Compound	System	Functional	Remark	log10 of the site-normalized backward rate constant in s⁻¹ at unit coverages, 300 °C
the reaction AlH(CH3)2* → AlH(CH3)* + CH3* on Al/Sc-terminated Al3Sc(111) precovered with 16.4 Al per nm²	1.16 nm² cell	harmonic transition-state theory on optB88-vdW//rev-vdW-DF2	the same calculation in rev-vdW-DF2 missed its lab check on clean surfaces' barriers; the surface itself rearranges; an adsorbed state may be short-lived; counts from the reactant's rearranged layer	3.9
formation of Mo(NH)* and H$_2$O* from Mo(H$_2$O)(NH)* on the Mo/N-terminated (001) facet of β-phase Mo$_2$N	-	harmonic transition-state theory on rev-vdW-DF2	this method missed its lab check on barriers; the program warned about an electronic state	9.9